HgZn3S2Se2 (space group Amm2), under biaxial strain of +1% in the (010) plane
functional: GGA-PBEsol
computed Eg^dir: 0.620 eV